First-principles data

compound, space group, system, method, "Sn site moment, m(Sn) [μB]", defect relaxation volume [Å3], d_min(Sn-Ta) [angstrom], d_min(Sn-Al) [angstrom]
Ta2AlC, P63/mmc, Sn on Al's site, r2SCAN, 0, 4.8, 2.87, 3.15